Calculated properties

Compound & Symmetry & Case & Functional & Result \\
\hline
platinum & Fm-3m, cubic & densely packed, square-faceted A step on the (111) facet, obtained from the unreconstructed stepped (112) surface with single-layer steps and 6.4 Å terraces & DFT (PBEsol) & step relaxation energy per period (unrelaxed minus relaxed) 203 meV; additional missing neighbours per period along the step compared with the terraces (within 3.32 Å) 2; unit cell length along the step edge 2.77 Å; step height h 2.26 Å \\
nickel & Fm-3m, cubic & [010] step on the (100) surface, obtained from the unreconstructed stepped (301) surface with single-layer steps and 5.2 Å terraces & DFT (PBEsol) & step relaxation energy per period (unrelaxed minus relaxed) 53 meV; additional missing neighbours per period along the step compared with the terraces (within 2.94 Å) 2; unit cell length along the step edge 3.46 Å; step height h 1.73 Å \\